First-principles data

| Crystal | Case | Functional | Remark | Result |
|---|---|---|---|---|
| dissociation step *Ru(C2H5)(CO)2 → *Ru(CO)2 + *C2H5 on the (0001) facet of Ru | - | harmonic transition-state theory on RPBE//rev-vdW-DF2 | a ligand is bound by another atom than usual | log10 of the reverse rate constant in s⁻¹ at 300 °C, per site at unit coverages 9.9 |
| amorphous oxide of Ga and Zn in the atomic ratio 1:2 | O atom (neighbours Ga at 1.82 Å (which has 3 O), Zn at 1.97 Å (5 O), Zn at 2.04 Å (4 O); 2.98 Å from the defect) at an O vacancy holding one H (charge 0; as H on metal; the missing O was bonded to 1 Ga and 2 Zn; nearest metals Zn at 1.2 Å, Ga at 1.7 Å, Zn at 2.5 Å, Zn at 3.3 Å and Ga at 3.4 Å) | HSE06 on r2SCAN geometries | a learned potential made the glass; it may ionize in a larger cell; this form is never the stable one in HSE06 | site-projected s spin magnetisation (PAW sphere) 0.006 electrons; p-orbital spin population in the atom's PAW sphere 0.057 electrons |
| substrate-free HfO2 film 6 cation layers thick, cut parallel to the (-111) plane of the monoclinic P21/c crystal | each face with 2 H2O taken up, 2 Gd-for-Hf substitution plus 1 O vacancy per 44 Å² cell, dopants at the surface | one-shot HSE06 on r2SCAN+rVV10 orbitals and geometries | the same calculation in r2SCAN+rVV10 missed its lab check | segregation energy referenced to dopants in the middle of the film (negative when segregation is favored) -0.986 eV per Gd |
| zinc-blende ZnS(110), with one H2S for each top Zn, a third of them split into SH and H | band of the rock of SH2 bonded to Zn (mixed with the wag of SH2 bonded to Zn; 3 modes per cell) at the reacting site before the step S-H* + SiMe3(NMe2) → S-SiMe3* + HNMe2, 1.2 nm² cell | PBEsol | not checked against measurements | infrared intensity per cell for polarization perpendicular to the surface 1.5 km/mol |
| aminated monoclinic HfO2(001), with 3.8 bridging NH2 and 3.8 bridging OH per nm² | band of the bend of OH bonded to two Hf (the 3rd highest in wavenumber of 3 such; 2 modes per cell) at the reacting site after the step N-H* + MoO2Cl2 → N-MoO2Cl* + HCl, 1.1 nm² cell | PBEsol | not checked against measurements; the product may have lower forms; rough, from few k-points | infrared band strength per cell, summed over the two in-plane axes 280 km/mol |
| amorphous oxide of Ga and Zn in the atomic ratio 2:1 | Ga atom (bonded to 4 O at 1.81 to 1.94 Å), melt-quench model no. 4, without defects | r2SCAN with semicore states | such values missed their lab check; a learned potential made the glass | NQCC C_Q for Ga-71 25.3 MHz |
| a-InGaZnO (In:Ga:Zn = 10:1:1) with one O atom replaced by F | site: O, original coordination: 4 In (2.09, 2.15, 2.26, 2.42 Å) | HSE06 | a learned potential made the glass; not checked against measurements; one site in one model; one of its charges may have a lower form; the ion has left its site, so it's more like an interstitial near a neutral vacancy | Ec − ε(−/+) -0.98 eV |
| F/Si0.5Ge0.5(100)-(2×1) at a coverage of one F on each dimer atom | etch step (*Ge)(*Si)(*SiF)GeF + F2(g) → (*Ge)(*Si)GeF2 + *SiF2 (F2 breaking the Ge-Si dimer bond), reacting Ge with initial Ge–F 1.75 Å, Ge–Si 2.40 and 2.47 Å and Ge–Ge 2.44 Å, 2.47 Å bond cleaved, 1.22 nm² supercell | r2SCAN+rVV10 | not checked against measurements; one random arrangement of the alloy | reaction energy from separated reactants to product -7.74 eV |